{"compound": "La3AlTiS7", "space_group": "P6_3, #173", "method": "DFT (r2SCAN)", "density [g/cm³]": 4.27, "energy above competing phases [meV/atom]": 0, "cohesive energy [eV/atom]": 5.53}
{"compound": "MoZn4In7Sn4P16", "space_group": "P-4", "method": "DFT (r2SCAN)", "density [g/cm³]": 4.63, "energy above competing phases [meV/atom]": 84, "cohesive energy [eV/atom]": 3.24}
{"compound": "FeVO3", "space_group": "P-1, #2", "method": "r2SCAN+U", "density [g/cm³]": 4.95}
{"compound": "Mn9Ge", "space_group": "P4/m", "method": "DFT (r2SCAN)", "density [g/cm³]": 6.58, "energy above competing phases [meV/atom]": 18, "cohesive energy [eV/atom]": 3.34, "states at Fermi level [per eV per atom]": 0.55}
{"compound": "ScGaO3", "space_group": "C2/m, #12", "method": "DFT (r2SCAN)", "density [g/cm³]": 4.58, "energy above competing phases [meV/atom]": 1, "cohesive energy [eV/atom]": 6.02}
{"compound": "BeGe20Si10N40", "space_group": "Pm, #6", "method": "DFT (r2SCAN)", "density [g/cm³]": 4.68, "energy above competing phases [meV/atom]": 48, "cohesive energy [eV/atom]": 5.02}
{"compound": "HgSi7(P2O7)8", "space_group": "P-1, #2", "system": "no spin", "method": "DFT (r2SCAN)", "density [g/cm³]": 3.16, "cohesive energy [eV/atom]": 5.41}
{"compound": "Ti4V2O13", "space_group": "C2/m", "method": "r2SCAN+rVV10", "density [g/cm³]": 3.64, "energy above competing phases [meV/atom]": 40, "cohesive energy [eV/atom]": 6.52}
{"compound": "Fe3RuOs4", "space_group": "Amm2, #38", "method": "DFT (r2SCAN)", "density [g/cm³]": 16.43, "energy above competing phases [meV/atom]": 120, "cohesive energy [eV/atom]": 6.48, "states at Fermi level [per eV per atom]": 0.55}
{"compound": "Ti5V7Ge8C8", "space_group": "P-3m1", "method": "DFT (r2SCAN)", "density [g/cm³]": 6.08, "energy above competing phases [meV/atom]": 72, "cohesive energy [eV/atom]": 5.84, "states at Fermi level [per eV per atom]": 0.36}
{"compound": "ScZr2N", "space_group": "R3m", "method": "DFT (r2SCAN)", "density [g/cm³]": 5.74, "energy above competing phases [meV/atom]": 27, "cohesive energy [eV/atom]": 6.12, "states at Fermi level [per eV per atom]": 0.50}
{"compound": "Rb5Ti8O18", "space_group": "Pm, #6", "method": "DFT (r2SCAN)", "density [g/cm³]": 4.18, "energy above competing phases [meV/atom]": 23, "cohesive energy [eV/atom]": 5.98, "states at Fermi level [per eV per atom]": 0.15}